{"compound": "lithium niobate-type zinc metagermanate", "system": "Pt on the Ge site, 1 in 8", "method": "HSE06", "computed widest band gap in the vicinity of the Fermi level [eV]": 3.503, "computed energy gap between occupied and unoccupied states [eV]": 3.503}